Calculated properties

* Ru in P63/mmc, H-S pair (interstitial H and S on Ru's site), 96-site supercell, 4.29 Å apart, sharing 1 host neighbour, H beside 6 Ru: r2SCAN displacement of S from the ideal lattice site 0.49 Å